{"compound": "the reaction cyclo[CH(O)CHCHCHCHCH]* → cyclo[CCHCH(O)CHCHCH]* + H* on Ru(10-15)", "method": "RPBE//rev-vdW-DF2", "remark": "not checked against measurements", "energy change of the surface reaction, each species adsorbed on its own [eV]": 0.28}
{"compound": "CHCCHC* → CHCCH* + C* on Ir(111)", "method": "harmonic transition-state theory on r²SCAN+rVV10//rev-vdW-DF2", "remark": "the same calculation in rev-vdW-DF2 missed its lab check on barriers", "200 °C forward rate constant, log10(k/s⁻¹)": -4.2, "300 °C forward rate constant, log10(k/s⁻¹)": -1.1, "400 °C forward rate constant, log10(k/s⁻¹)": 1.0, "log₁₀(k_−1/s⁻¹), reverse step, per site with θ = 1 for each reacting adsorbate, T = 300 °C": -1.1}
{"compound": "amorphous phase of InGaZnO4 (270 K/ps quench)", "system": "Ga atom (bonded to 5 O at 1.82 to 2.15 Å), defect-free, melt-quenched sample 6", "method": "r²SCAN with semicore states", "remark": "such values missed their lab check; a learned potential made the glass", "⁷¹Ga quadrupole coupling C_Q (eQV_zz/h) [MHz]": -18.3}
{"compound": "a free-standing (112) film of 6 cation layers cut from anatase (I41/amd) TiO2", "system": "with 1 × (O replaced by NH) on each face per 29 Å² cell", "method": "HSE06 on r²SCAN+rVV10 geometries", "remark": "not checked against measurements; sensitive to the arrangement of H; the k-mesh can miss a band edge", "mean electron affinity χ of the two faces, referenced to the bulk conduction band minimum [eV]": 4.27}
{"compound": "three-step thermal Rh ALD on Rh(111) with (ethylcyclopentadienyl)(1,5-cyclooctadiene)rhodium(I) first, CH3CH2I second and H2 last", "system": "doses: 10 Pa for 2 s then 100 Pa for 10 s then 100 Pa for 10 s, with 5 s purges, cod: 1,5-cyclooctadiene", "method": "a mean-field microkinetic model on RPBE//rev-vdW-DF2 (worse than guessing on published processes)", "remark": "this model missed its lab check; the model has no sink for the precursor's carbon, so any that stays limits growth; no growth of Rh; that may be false, as this functional puts deposition too far uphill", "net Rh growth per cycle at 100 °C [atoms/nm²]": 0.00, "net Rh growth per cycle at 200 °C [atoms/nm²]": 0.00, "net Rh growth per cycle at 300 °C [atoms/nm²]": 0.00, "net Rh growth per cycle at 400 °C [atoms/nm²]": 0.00}
{"compound": "C40 MoSi2", "system": "Ge-for-Si substitution, optimal growth conditions for doping, Ge at -0.11 eV and Si at -0.49 eV on a chemical-potential scale where the pure elements are 0", "method": "r²SCAN with HSE06 band edges", "remark": "an unsure finite-size correction; not checked against measurements", "formation energy (charge 0, Fermi level at VBM) [eV]": 0.36, "formation energy (E_F = E_g/2) [eV]": 0.36}
{"compound": "LaPt2B", "space_group": "P6_222", "system": "r²SCAN geometry", "method": "PBEsol + Boltzmann transport with a constant relaxation time", "remark": "the same calculation in r2SCAN missed its lab check on Hall coefficients for a constant mean free path; a component's sign depends on the scattering that is assumed", "295 K ordinary Hall coeff. (low field, B along a, − for electrons, + for holes) [×10⁻¹⁰ m³/C]": -3.95, "normal Hall coefficient at 295 K in a weak magnetic field parallel to c (negative for n-type conduction) [×10⁻¹⁰ m³/C]": -23.2, "ordinary R_H at 295 K (low-field limit, directional average, negative if electron-like) [×10⁻¹⁰ m³/C]": -10.4}
{"compound": "gaseous Si(NMe2)", "method": "PBE0-D3(BJ)", "Si-N bond distance, center to ligand [Å]": 1.710, "IAO atomic charge at the Si centre [e]": 0.20, "Bader charge of the central Si atom [e]": 0.74}
{"compound": "V_O in a-In-Ga-Zn-O (In:Ga:Zn = 1:1:4)", "system": "number of atoms: 156, sample index: 4", "method": "HSE06 (relaxed in HSE06) + transition-state theory with r²SCAN prefactors", "remark": "a learned potential made the glass; not checked against measurements; the highest saddle's energy is only estimated", "log10 diffusion coefficient (cm²/s) of the defect with charge +2 at T = 100 °C": -21.1, "log10 diffusion coefficient (cm²/s) of the defect with charge +2 at T = 200 °C": -16.8, "log10 diffusion coefficient (cm²/s) of the defect with charge +2 at T = 300 °C": -14.0, "log10 diffusion coefficient (cm²/s) of the defect with charge +2 at T = 400 °C": -12.0}
{"compound": "O2 on Ni(111)", "method": "optB88-vdW//rev-vdW-DF2", "remark": "the same calculation in rev-vdW-DF2 missed its lab check", "adsorbate binding energy (negative = attractive) [eV]": -1.73, "formation energy with H2O(g) and H2(g) as reference states [eV]": 3.04}
{"compound": "gas-phase reaction BMe2(NHtBu) → BMe2(NH2) + Me2C=CH2", "method": "transition-state theory on ωB97M(2)//PBE0-D3(BJ)", "remark": "not checked against measurements", "decadic logarithm of k∞ in s⁻¹ at a temperature of 200 °C": -23.8, "decadic logarithm of k∞ in s⁻¹ at a temperature of 300 °C": -17.2, "decadic logarithm of k∞ in s⁻¹ at a temperature of 400 °C": -12.6}
{"compound": "amorphous oxide of In and Zn in the atomic ratio 1:3", "system": "O atom (bonded to 1 In and 3 Zn; 2.65 Å from the defect) at interstitial H (charge +1; as a hydroxyl; nearest metals Zn at 2.3 Å, Zn at 2.3 Å, Zn at 2.5 Å, Zn at 2.5 Å and In at 2.6 Å)", "method": "HSE06 on r²SCAN geometries", "remark": "such values missed their lab check; a learned potential made the glass", "nuclear quadrupole coupling constant C_Q of ¹⁷O [MHz]": 3.18}